Simulation summary

Ba₂Sr₃Zn₇ (P6̄2m) / r²SCAN / log moment slope with log volume: 2.55 / hydrostatic bulk modulus: 28.1 GPa